DFT results

AuIn3Sn2S8 (space group R3m) by r2SCAN meta-GGA → abs. cross section per particle volume (small sphere in water, 400–700 nm) 7.1 μm²/μm³, abs. cross section per particle volume (small sphere in water, 700–1350 nm) 3.7 μm²/μm³
cubic La$_4$NiZn (space group F-43m) by r2SCAN meta-GGA → abs. cross section per particle volume (small sphere in water, 400–700 nm) 17 μm²/μm³, abs. cross section per particle volume (small sphere in water, 700–1350 nm) 3.2 μm²/μm³
tetragonal Ti$_5$Mn$_4$In (space group P4/mmm) by r2SCAN meta-GGA → abs. cross section per particle volume (small sphere in water, 400–700 nm) 9.8 μm²/μm³, abs. cross section per particle volume (small sphere in water, 700–1350 nm) 4.6 μm²/μm³
monoclinic LiIn$_2$PaTe$_4$ (space group P2/m) by r²SCAN+rVV10 → abs. cross section per particle volume (small sphere in water, 400–700 nm) 8.5 μm²/μm³, abs. cross section per particle volume (small sphere in water, 700–1350 nm) 2.0 μm²/μm³
monoclinic La$_3$Pd$_7$Ge$_4$ (space group C2/m) by r2SCAN meta-GGA → abs. cross section per particle volume (small sphere in water, 400–700 nm) 16 μm²/μm³, abs. cross section per particle volume (small sphere in water, 700–1350 nm) 6.4 μm²/μm³
hexagonal Y$_3$ZnAl$_3$Ge$_2$ (space group P-62m) by r2SCAN meta-GGA → abs. cross section per particle volume (small sphere in water, 400–700 nm) 11 μm²/μm³, abs. cross section per particle volume (small sphere in water, 700–1350 nm) 3.0 μm²/μm³
cubic ScNbRu$_2$ (space group Fm-3m) by r2SCAN meta-GGA → abs. cross section per particle volume (small sphere in water, 400–700 nm) 8.5 μm²/μm³, abs. cross section per particle volume (small sphere in water, 700–1350 nm) 3.6 μm²/μm³
tetragonal La$_2$Ag$_3$ZnIn$_4$ (space group P-4m2) by r2SCAN meta-GGA → abs. cross section per particle volume (small sphere in water, 400–700 nm) 19 μm²/μm³, abs. cross section per particle volume (small sphere in water, 700–1350 nm) 6.6 μm²/μm³